DFT results

tetragonal W₃Mo₃Ge₂Si₁₀ (space group No. 99); DFT (r2SCAN); mass per unit volume 8.04 g cm⁻³; energy relative to competing phases 44 meV atom⁻¹; cohesive energy (E_coh) 5.58 eV per atom; D(EF) 0.11 per eV per atom
tetragonal Sr₅CdP₂F (space group No. 140), face: (0 0 1); DFT (r2SCAN); area fraction of {001} facets in the Wulff shape 2 %
tetragonal Ni₅Pd₃ (space group No. 123); DFT (r2SCAN) (remark: the magnetic order is undecided); magnetic moment 0.56 μB per atom
orthorhombic Ce₅Cu₂Th₂O₁₆ (space group No. 70); r2SCAN+U (remark: the magnetic order is undecided); magnetic moment 0.00 μB per atom
monoclinic Ca₂HfZrO₆ (space group No. 14); DFT (r2SCAN); heat of formation -3.62 eV per atom
tetragonal CaInGaO₄ (space group No. 91); DFT (r2SCAN); heat of formation -2.28 eV per atom
orthorhombic Ba₂CeCu₄O₈ (space group No. 65), oxygen self-interstitial; DFT (r2SCAN); E_bind (single O interstitial) 0.27 eV; volume change on inserting one O atom 3.1 Å^3; M_tot(host cell + one O atom) − M_tot(host cell) 0.00 Bohr magnetons; magnitude of ΔV on incorporation of one O atom 3.1 Å^3
tetragonal Cu₃Ga₃Si₅P₈S₄ (space group No. 82); a search for surface states (r2SCAN); theoretical total extent of surface states into the band gap 0.00 eV; theoretical extent of occupied surface states into the band gap 0.00 eV; theoretical in-gap extent of unoccupied surface states below the bulk CBM 0.00 eV
rhombohedral Li₂MgNi₃O₈ (space group No. 166); DFT (r2SCAN); bulk modulus B 120 GPa
CaV2O6·4H2O (space group P-1); hybrid DFT (HSE06); theoretical energy band gap 4.58 eV
monoclinic BaPd₂Bi₂ (space group No. 11), (1 1 -2)-oriented surface; r2SCAN+rVV10; surface energy γ 0.83 J/m^2
monoclinic InAlN₂ (space group No. 8); hybrid DFT (HSE06); theoretical energy band gap 2.54 eV; vs experimental value: Al0.5In0.5N (alloy, wurtzite, P63mc): optical gap 2.56 eV (film, sputtered on sapphire, degenerate n-type 10^20-10^21 cm-3, Burstein-Moss shifted)